Calculated properties

Formula; Symmetry; Case; Functional; Remark; Result
Pd4Au3(010) slab; Immm; 5.9 Å thick layer; DFT (r2SCAN); -; work function 5.16 eV
YbHCl; P4/nmm; -; DFT (PBEsol); -; bulk modulus 53 GPa
Ta2Mo3; I4/mmm; Mo_Ta⁰ center, supercell size: 25 atoms; DFT (r2SCAN); doubtful: the result may have an error that comes from the set-up or the analysis; mean outward shift of the defect site's first shell of neighbours -0.010 Å
FePdNi3; P-1; -; DFT (r2SCAN); -; "lattice constant a 4.411 Å; lattice constant b 5.170 Å; lattice constant c 5.648 Å; density 9.533 g/cm³; mean distance to the nearest neighbour 2.466 Å; shortest distance between two atoms 2.433 Å"